{"compound": "(100)-oriented AlGaAs2 surface", "space_group": "Pmn21", "system": "10.1 Å thick", "method": "DFT (r2SCAN)", "average nearest-neighbor distance ⟨d_NN⟩ [Å]": 2.437, "vertical distance between the film's topmost and bottommost nuclei [Å]": 8.470, "closest atom–atom distance [Å]": 2.416}
{"compound": "In3YN4", "space_group": "Pm-3m", "system": "C_N defect (next to 6 In), x_C = 25%", "method": "DFT-PBE", "DOS within ~0.4 eV of E_F [states/eV per atom]": 0.380}
{"compound": "AlSe (aluminium monoselenide)", "space_group": "C2/m", "method": "DFT (LDA)", "electron effective mass m* [m0]": 0.42}
{"compound": "W3TaC4", "space_group": "Pmm2", "system": "Se_C defect (next to 2 Ta and 4 W), substituted fraction x = 1/16", "method": "r2SCAN+rVV10", "DOS within ~0.4 eV of E_F [states/eV per atom]": 0.232}
{"compound": "Tl3ClBr2", "space_group": "P-6m2", "system": "Pb_Tl defect (next to 6 Br), ε_biaxial = -2.4%, strain plane (0001) in the ordered-cell basis, doping level 1/12", "method": "DFT-PBE", "remark": "doubtful", "M_tot per cell [μ_B]": 0.333, "maximum atom-resolved spin moment [μ_B]": 0.070}
{"compound": "Co2Mo2TiSi3", "space_group": "Cmcm", "method": "DFT (r2SCAN)", "E_f [eV atom⁻¹]": -0.5}
{"compound": "(010)-oriented AlSc4N5 surface", "space_group": "Immm", "system": "8.9 Å thick", "method": "HSEsol", "calculated minimum direct band gap [eV]": 1.387}
{"compound": "Rb2SbCl6", "system": "film, in (111) orientation,, about 12 Å thick, with cesium in place of the outermost rubidium", "method": "WC", "DOS within ~0.2 eV of E_F [states/eV per atom]": 0.376}
{"compound": "ZrHf9", "space_group": "P-6m2", "method": "DFT-PBEsol", "DOS within ~0.4 eV of E_F [states/eV per atom]": 0.908}
{"compound": "Al4PAsSb2", "space_group": "Cm", "method": "DFT (r2SCAN)", "closest atom–atom distance [Å]": 2.376}
{"compound": "Rb2PbCl6 (rubidium hexachloroplumbate(IV))", "space_group": "Fm-3m", "system": "Bi_Pb defect, substituted fraction x = 1/4", "method": "DFT (r2SCAN)", "M_tot per cell [μ_B]": 0.998, "maximum atom-resolved spin moment [μ_B]": 0.132}
{"compound": "Zn5CdTeS2Se3", "space_group": "Cm", "method": "Stillinger-Weber (force field)", "bulk elastic modulus [GPa]": 79}
{"compound": "calcite-type titanium(III) borate", "method": "DFT-PBEsol", "calculated bandgap [eV]": 0.0}
{"compound": "(010)-oriented GeSi2N4 surface", "space_group": "P21/m", "system": "4.4 Å thick", "method": "HSE06@PBE", "calculated bandgap [eV]": 1.9}
{"compound": "Bi2SbAs", "space_group": "Pm", "method": "PW91", "calculated bandgap [eV]": 0.0}
{"compound": "simple cubic germanium", "system": "O_i× defect, relative to the pure elements, supercell of 32 atoms", "method": "DFT (LDA)", "remark": "doubtful", "defect formation energy [eV]": 0.4}
{"compound": "LiMnAsO4 (lithium manganese arsenate)", "space_group": "Pnma", "method": "WC", "remark": "not the ground state", "maximum atom-resolved spin moment [μ_B]": 4.391}
{"compound": "Cu2O", "space_group": "Pn-3m", "system": "(111) surface, 9.8 Å film", "expt.": "Cu2O (cuprite, Pn-3m): electron affinity 3.1 eV (300 K, approximate)", "method": "DFT-PBEsol", "EA [eV]": 4.3}
{"compound": "BaMn2P2", "space_group": "I4/mmm", "system": "(101) surface, 7.2 Å film", "method": "DFT (r2SCAN)", "magnetic moment per atom [Bohr magnetons per atom]": 1.1}
{"compound": "MoGeSi", "space_group": "I4mm", "method": "DFT-PBEsol", "unit cell dimension a [Å]": 3.244, "c-axis length [Å]": 8.003, "ρ [g/cc]": 7.753, "average nearest-neighbor distance ⟨d_NN⟩ [Å]": 2.613, "average nearest-neighbor distance around Mo (CN = 10) [Å]": 2.651}
{"compound": "cubic cesium hexabromostannate(IV)", "system": "(111) slab, 12.5 Å thick", "method": "MACE-MPA-0 (machine-learned potential)", "specific surface energy [J m⁻²]": 0.1}
{"compound": "Ga2TeSe", "space_group": "P3m1", "method": "DFT (LDA)", "mean atomic volume [Å3/atom]": 26}
{"compound": "TaHfSi", "space_group": "Fmmm", "method": "DFT (LDA)", "DOS within ~0.2 eV of E_F [states/eV per atom]": 0.570}
{"compound": "(110)-oriented zinc-blende aluminum monophosphide surface", "space_group": "F-43m", "system": "5.8 Å thick", "method": "DFT-PBEsol", "EA [eV]": 5.3}